crystal, system, method, remark, result
bare anatase TiO2(101), "one impact of a neutral 25 eV Ar atom, normally incident, aim offset 0.1 Å from the highest Ti atom, line passing O (at the top) at 1.58 Å and Ti (0.9 Å below the top) at 0.10 Å, slab 0 K", r²SCAN molecular dynamics, "one trajectory, not a mean", E_kin of the remaining atoms at the final time step (182 fs) 9.36 eV; increase in potential energy at the end of the 182 fs run 10.72 eV; energy dissipated by the damping representing the surrounding solid by the end of the 182 fs run 2.39 eV
Ge(100)-(2×1):Cl with one Cl per dimer Ge atom, "one impact of a neutral 25 eV Ar atom, normal incidence aimed 0.71 Å from one Ge and 1.29 Å from another, these lying 2.6 Å and 4.0 Å below the top respectively, slab at 0 K", r²SCAN molecular dynamics, "one trajectory, not a mean", E_kin of the remaining atoms at the final time step (495 fs) 6.50 eV; increase in potential energy at the end of the 495 fs run 10.92 eV; energy dissipated by the damping representing the surrounding solid by the end of the 495 fs run 4.32 eV
bare Si(100)-p(2×2) surface with asymmetric dimers, "one impact of a neutral 25 eV Br atom, 0° off normal, aimed 0.1 Å from the uppermost Si, initial line of flight 0.10 Å from top Si and 1.82 Å from Si at depth 1.4 Å, T_sub = 0 K", r²SCAN molecular dynamics, "one trajectory, not a mean", E_kin of the remaining atoms at the final time step (395 fs) 7.13 eV; increase in potential energy at the end of the 395 fs run 10.36 eV; energy dissipated by the damping representing the surrounding solid by the end of the 395 fs run 7.32 eV
isolated h-BN monolayer, "one impact of a neutral 5 eV H atom, incident along the normal, on a line that passes 0.71 Å from B at the top and 0.73 Å from N at the top, slab at 0 K", r²SCAN molecular dynamics, "one trajectory, not a mean", E_kin of the remaining atoms at the final time step (81 fs) 0.69 eV; increase in potential energy at the end of the 81 fs run 0.94 eV; energy dissipated by the damping representing the surrounding solid by the end of the 81 fs run 0.02 eV
uncovered amorphous InGaZnO4 surface, "one impact of a neutral 5 eV H atom, normally incident, aim offset 0.1 Å from the highest In atom, line passing O (at the top) at 1.69 Å and In (1.2 Å below the top) at 0.10 Å, slab 0 K", r²SCAN molecular dynamics, "one trajectory, not a mean; a learned potential made the glass", E_kin of the remaining atoms at the final time step (79 fs) 0.08 eV; increase in potential energy at the end of the 79 fs run 0.19 eV; energy dissipated by the damping representing the surrounding solid by the end of the 79 fs run 0.00 eV
"GaN(0001), with three Cl for every four top Ga atoms", "one impact of a neutral 25 eV Xe atom, incident along the normal, on a line that passes 1.42 Å from Cl 1.8 Å above the top and 0.16 Å from Ga 0.1 Å below the top, slab at 0 K", r²SCAN molecular dynamics, "one trajectory, not a mean", E_kin of the remaining atoms at the final time step (522 fs) 7.12 eV; increase in potential energy at the end of the 522 fs run 6.81 eV; energy dissipated by the damping representing the surrounding solid by the end of the 522 fs run 8.06 eV
"α-cristobalite SiO2(101), single-silanol coverage 4.9 OH/nm²", "one impact of a neutral 50 eV Ar atom, incident along the normal, aimed at a point 0.1 Å from the highest Si atom, on a line that passes 0.87 Å from O at the top and 1.68 Å from H 0.1 Å above the top, slab at 0 K", r²SCAN molecular dynamics, "one trajectory, not a mean", E_kin of the remaining atoms at the final time step (304 fs) 7.59 eV; increase in potential energy at the end of the 304 fs run 16.98 eV; energy dissipated by the damping representing the surrounding solid by the end of the 304 fs run 21.98 eV
bare (100) face of W, "one impact of a neutral 8 eV He atom, normal incidence, impact line 1.87 Å from a top W atom and 0.60 Å from another W atom 1.5 Å below the top, slab at 0 K", r²SCAN molecular dynamics, "one trajectory, not a mean", E_kin of the remaining atoms at the final time step (123 fs) 0.40 eV; increase in potential energy at the end of the 123 fs run 0.26 eV; energy dissipated by the damping representing the surrounding solid by the end of the 123 fs run 0.04 eV
β-Si3N4(0001) functionalized with 6.0 Si–H bonds per nm² and 6.0 NH per nm², "one impact of a neutral 25 eV Ar atom, θ = 0°, impact point 0.1 Å from the uppermost Si atom, impact parameter 0.90 Å to an H at +1.0 Å and 0.10 Å to an Si at −0.1 Å relative to the top, T_s = 0 K", r²SCAN molecular dynamics, "one trajectory, not a mean", E_kin of the remaining atoms at the final time step (215 fs) 4.20 eV; increase in potential energy at the end of the 215 fs run 5.01 eV; energy dissipated by the damping representing the surrounding solid by the end of the 215 fs run 13.21 eV